β-Si3N4, Mn_Si defect, charge -1, spin 2, about Cs symmetry, nucleus: N with 2 Si at 1.69 to 1.70 Å and 1 Mn at 1.85 Å, 1.85 Å from the atom with the most spin
functional: HSE06
principal component of A(¹⁴N) with the smallest absolute value: -2.68 MHz
¹⁴N principal hyperfine coupling constant (middle by magnitude): -4.23 MHz
largest-magnitude principal value of the ¹⁴N hyperfine tensor: -6.68 MHz
core polarisation term of the ¹⁴N isotropic HFCC: 0.49 MHz

AlN, C_N-H_i pair, charge +1, spin 1/2, about Cs symmetry, nucleus: N with 4 Al at 1.84 to 1.92 Å, 3.18 Å from the atom with the most spin
functional: HSE06
principal component of A(¹⁴N) with the smallest absolute value: 0.22 MHz
¹⁴N principal hyperfine coupling constant (middle by magnitude): 0.23 MHz
largest-magnitude principal value of the ¹⁴N hyperfine tensor: 8.38 MHz
core polarisation term of the ¹⁴N isotropic HFCC: -2.61 MHz